First-principles data

Formula, Space group, Case, Method, Remark, Result
tetragonal barium magnesium silver germanide (BaMgAgGe2), "I-4m2, #119", "Si_{Ge} center, substituted fraction x = 1/10", HSE06, -, density of states within about 0.4 eV of the Fermi level 0.240 states/eV per atom
tetragonal GaBP2, "P-4m2, #115", "neutral Kr_{i} center, 32-atom supercell", r2SCAN, -, largest shift of a host atom 1.953 Å
hexagonal Y-Fe-Al compound Y2Fe3Al, "P63/mmc, #194", "neutral H_{i} center, relative to the pure elements, supercell of 36 atoms", PET-OMat-S (machine-learned potential), -, formation energy -0.45 eV
HfVAu4, P4/mmm, -, r2SCAN, -, elastic constant C13 112.7 GPa; elastic constant C33 266.2 GPa; elastic constant C44 72.71 GPa; largest spin moment on one atom 2.283 μB; Poisson's ratio (Hill average) 0.347
rock-salt cadmium selenide, -, "Si_{Se} center, substituted fraction x = 1/16", PBEsol, doubtful, substitution energy 2.97 eV
monoclinic Sn2Si4C3Ge3, "Pm, #6", -, r2SCAN+rVV10, doubtful, density of states within about 0.4 eV of the Fermi level 0.210 states/eV per atom
cubic Zr-Pt-Pd-In compound ZrPtPdIn, "F-43m, #216", -, HSE06, -, calculated band gap 0.00 eV
rhombohedral NaLiMgCoF6, "R3, #146", -, PBEsol, -, elastic constant C44 35.97 GPa; highest zone-centre vibration of the computed cell 491.4 cm⁻¹; largest spin moment on one atom 2.620 μB; energy of mixing from Li2MgCoF6 and Na2MgCoF6 in the R3 structure 14.07 meV/atom; Poisson's ratio (Hill average) 0.305; longitudinal speed of sound in a polycrystal 5.942 km/s
rhombohedral Fe-Co-Ni compound Fe2CoNi, "R3m, #160", "(11-20) slab, 4.9 Å thin film", MACE-MPA-0 (machine-learned potential), "doubtful: the cells may differ in a second way, such as a distortion that only some of them made, so their differences needn't come from the stated change", surface energy 2.33 J/m2
rhombohedral Ru-Rh-Co compound RuRh2Co, "R-3m, #166", "(11-20) slab, 5.3 Å thin film", PBEsol, -, surface energy 2.90 J/m2
orthorhombic Ca-Mg-Zn compound Ca5MgZn2, "Fmmm, #69", "neutral Zn_{i} center, relative to the pure elements, supercell of 32 atoms", PET-MAD-S 1.6 (machine-learned potential), -, formation energy -0.04 eV
hexagonal Hf4ZnN2S, "P-6m2, #187", "C_{N} center, substituted fraction x = 1/8", vdW-DF3-opt1, -, density of states within about 0.4 eV of the Fermi level 0.305 states/eV per atom
ZrNiAuAl, -, "(10-10) film, about 11 Å thick, with Pd for the outermost Au", PBEsol, -, mean distance to the nearest neighbour 2.514 Å; height between the outermost atoms 9.621 Å; distance from a replaced site to the nearest atom of the rest of the film 2.503 Å
tetragonal Y-Ti-Ga compound Y3TiGa12, "P4/mmm, #123", "neutral V_{Ga} center (site 3 of 5), relative to the pure elements, supercell of 32 atoms", r2SCAN, -, formation energy 0.61 eV
monoclinic Ca-Au-Al compound CaAu8Al4, "C2/m, #12", "In_{Al} center, substituted fraction x = 1/8", AM05, doubtful: it includes the strain energy of another functional's geometry, substitution energy 0.93 eV
hexagonal Mg-Sc-Rh compound Mg3Sc3Rh2, "P-62m, #189", "neutral V_{Mg} center, 24-atom supercell", HSE06, -, density of states within about 0.4 eV of the Fermi level 0.513 states/eV per atom